{"formula": "CoPSe", "sg": "Pbca", "xc": "PBEsol", "bulk modulus [GPa]": 154}
{"formula": "LiCaSb", "sg": "F-43m, cubic", "xc": "derived from HSE06, and from the study of doping limits (r²SCAN, against HSE06's band edges)", "span between the two doping limits [eV]": -0.47}
{"formula": "TlAgTe", "sg": "Pnma, orthorhombic", "xc": "r²SCAN", "net moment [μB per atom]": 0.00}
{"formula": "SrMg₄Hg₃Si₈P₁₆", "sg": "I-4, tetragonal", "xc": "r²SCANh", "volume [Å³ per atom]": 21.4}
{"formula": "Ba₂Ga₆O₁₁", "sg": "Pnnm, orthorhombic", "xc": "HSE06", "theoretical least direct gap [eV]": 4.63, "theoretical band gap with spin-orbit coupling [eV]": 4.56, "density [g/cm³]": 5.58, "energy above competing phases [meV/atom]": 1}
{"formula": "KNaGdTaO₅(111) surface", "sg": "P4/nmm, tetragonal", "case": "slab: large", "xc": "the study of adsorption in HSE06 (starting from r²SCAN's structures)", "adsorption energy of OH by HSE06 [eV]": 1.02}
{"formula": "NiW₂₃N₄₈", "sg": "C2, monoclinic", "xc": "r²SCAN", "volume [Å³ per atom]": 20.4}
{"formula": "GaAlSb₂", "sg": "R3m, rhombohedral", "case": "temperature: 300, carriers: holes, doping: 19", "xc": "r²SCAN", "mobility of holes at 300 K by AMSET along the second-best axis [cm²/(V s)]": 715, "share of polar phonons in the pure crystal's scattering of holes at 300 K [%]": 76, "rate at which polar phonons scatter holes in the pure crystal at 300 K [per ps]": 6.0, "mobility with 10¹⁹ holes per cm³ at 300 K by AMSET [cm²/(V s)]": 318, "conductivity with 10¹⁹ holes per cm³ at 300 K by AMSET [S/cm]": 510, "peak power factor with holes at 300 K by AMSET along the best axis [μW/(cm K²)]": 34.5}
{"formula": "Bi4SnS7", "sg": "P-3m1", "case": "(10-12) surface", "xc": "r²SCAN+rVV10", "remark": "perhaps lowered by a distortion", "surface energy [J/m²]": 0.37}
{"formula": "NaTa3O8", "sg": "P21/m", "xc": "r²SCAN", "density [g/cm³]": 6.18, "energy above competing phases [meV/atom]": 164, "cohesive energy [eV/atom]": 6.83}
{"formula": "Ir₇Pt", "sg": "Fm-3m, cubic", "xc": "r²SCAN", "density [g/cm³]": 22.32, "energy above competing phases [meV/atom]": 53, "cohesive energy [eV/atom]": 6.89, "states at Fermi level [per eV per atom]": 1.00}
{"formula": "Cu₂ZnSiTe₂S₂", "sg": "C2, monoclinic", "xc": "r²SCAN", "remark": "no self-trapped carrier was found", "hole self-trapping energy [eV]": 0.00}